{"formula": "Ni5Al", "sg": "P4/mmm", "xc": "PBEsol", "formation enthalpy [eV atom⁻¹]": -0.18}
{"formula": "CaCuAs", "sg": "P6_3/mmc", "xc": "SCAN", "remark": "doubtful: it includes the strain energy of another functional's geometry", "formation enthalpy [eV atom⁻¹]": -0.91}